Calculated properties

Calculations on V2PdHgS4 in P312 with DFT (PBEsol) yield an electronic DOS in a window of about ±0.4 eV centered on the Fermi energy of 0.425 states/eV per atom. Calculations on ordered Sr3Al0.5Ga0.5O in P4/mmm, tetragonal (P4/mmm order with 33% unlike pairs) with BEEF-vdW yield an electronic DOS in a window of about ±0.4 eV centered on the Fermi energy of 0.690 states/eV per atom and a ΔE vs. Fm-3m order of -0.131 meV atom⁻¹. Calculations on ordered Nb2MoSi1.5Ge0.5 in Amm2, orthorhombic with hybrid DFT (HSE06) yield an electronic DOS in a window of about ±0.4 eV centered on the Fermi energy of 0.479 states/eV per atom. With DFT (r2SCAN), we obtain for CSi5 in P-3m1, trigonal an electronic DOS in a window of about ±0.4 eV centered on the Fermi energy of 0.100 states/eV per atom. With hybrid DFT (HSE06), we obtain for Nb10Pb7 in P-31m, trigonal (-2.4% biaxial strain in the (0001) plane) an electronic DOS in a window of about ±0.4 eV centered on the Fermi energy of 0.490 states/eV per atom, an E_strain of 16.23 meV atom⁻¹ and a mean in-plane stress (negative in compression) of -5.020 GPa. With DFT (PBEsol), we obtain for ordered Ge1.25Si1.75C in Pm, monoclinic (-1% uniaxial strain along [001]) an electronic DOS in a window of about ±0.4 eV centered on the Fermi energy of 0.110 states/eV per atom, an E_strain of 0.828 meV atom⁻¹ and a longitudinal stress in uniaxial tension (+) or compression (−) of -1.590 GPa. Calculations on NbTe2 in P6_3/mmc, hexagonal (+2% biaxial strain in the (0001) plane, other dimensions held) with HSE06+D3(BJ) yield an electronic DOS in a window of about ±0.4 eV centered on the Fermi energy of 0.565 states/eV per atom. Calculations on Fe11Si in Cmmm, orthorhombic (no spin) with DFT (r2SCAN) yield an electronic DOS in a window of about ±0.4 eV centered on the Fermi energy of 1.539 states/eV per atom and a ΔE relative to the FM-initialized calculation of 756.4 meV per Fe atom. Calculations on ScGe3BiTe6 in R3m, rhombohedral (at 2 GPa) with rev-vdW-DF2 (remark: doubtful: the average over energy may be far from the value at the Fermi level itself, and can even change the other way) yield an electronic DOS in a window of about ±0.4 eV centered on the Fermi energy of 0.319 states/eV per atom. Calculations on HfTa2W8 in C2/m with SOGGA11 yield an electronic DOS in a window of about ±0.4 eV centered on the Fermi energy of 0.526 states/eV per atom. With DFT (PBEsol), we obtain for YSc3Pd8Cu4 in Immm, orthorhombic (-1.5% uniaxial strain along [001]) an electronic DOS in a window of about ±0.4 eV centered on the Fermi energy of 0.334 states/eV per atom, an E_strain of 1.856 meV atom⁻¹ and a longitudinal stress in uniaxial tension (+) or compression (−) of -2.459 GPa. Calculations on As in C2/m, monoclinic with r2SCAN+rVV10 yield an electronic DOS in a window of about ±0.4 eV centered on the Fermi energy of 0.117 states/eV per atom. With DFT (PBEsol), we obtain for Ni6Cu5Al in Immm, orthorhombic (+2% uniaxial strain along [010], other dimensions held) an electronic DOS in a window of about ±0.4 eV centered on the Fermi energy of 1.130 states/eV per atom, an E_strain of 2.882 meV atom⁻¹ and a longitudinal stress in uniaxial tension (+) or compression (−) of 4.346 GPa. With DFT-LDA, we obtain for Sb10Te3 in R-3m an electronic DOS in a window of about ±0.4 eV centered on the Fermi energy of 0.181 states/eV per atom. Calculations on Cs2NiRhS4 in P2/c, monoclinic (-2% uniaxial strain along [010]) with DFT (r2SCAN) yield an electronic DOS in a window of about ±0.4 eV centered on the Fermi energy of 0.291 states/eV per atom, a spin polarization P close to the Fermi level of 92.92 %, a maximum site-projected spin moment of 0.957 Bohr magnetons, an E_strain of 2.849 meV atom⁻¹ and a longitudinal stress in uniaxial tension (+) or compression (−) of -1.986 GPa. Calculations on TiMo2Co in Imm2, orthorhombic (spins up-down-up-down) with DFT-LDA yield an electronic DOS in a window of about ±0.4 eV centered on the Fermi energy of 1.080 states/eV per atom, a maximum site-projected spin moment of 0.859 Bohr magnetons and a total energy relative to the calculation initialised with parallel magnetic moments of -5.052 meV per Co atom. Calculations on Ti3TaNb2GeSi2 in Imm2 with v2-sregTM yield an electronic DOS in a window of about ±0.4 eV centered on the Fermi energy of 0.765 states/eV per atom. With vdW-DF3-opt2, we obtain for HfScIr2 in P4_2/mmc, tetragonal (+2.4% uniaxial strain along [100]) (remark: doubtful: the cells may differ in a second way, such as a distortion that only some of them made, so their differences needn't come from the stated change) an electronic DOS in a window of about ±0.4 eV centered on the Fermi energy of 0.584 states/eV per atom. With DFT-LDA, we obtain for SnPt4S4Se6 in P3m1 an electronic DOS in a window of about ±0.4 eV centered on the Fermi energy of 0.158 states/eV per atom. Calculations on MnPd5 in Amm2, orthorhombic with DFT (PBEsol) yield an electronic DOS in a window of about ±0.4 eV centered on the Fermi energy of 1.296 states/eV per atom and a maximum site-projected spin moment of 3.912 Bohr magnetons. With rev-vdW-DF2, we obtain for Ti4PtSe10 in P-3m1, trigonal an electronic DOS in a window of about ±0.4 eV centered on the Fermi energy of 0.391 states/eV per atom. Calculations on ordered Ta0.5Nb0.5C in P2/m, monoclinic (P2/m order) with DFT (r2SCAN) yield an electronic DOS in a window of about ±0.4 eV centered on the Fermi energy of 0.322 states/eV per atom. With SCAN, we obtain for TiVS2 in P-31m, trigonal an electronic DOS in a window of about ±0.4 eV centered on the Fermi energy of 0.726 states/eV per atom. With DFT-LDA, we obtain for La4AsSe7 in P-4m2, tetragonal (on the lattice of La4AsTe7) an electronic DOS in a window of about ±0.4 eV centered on the Fermi energy of 0.225 states/eV per atom.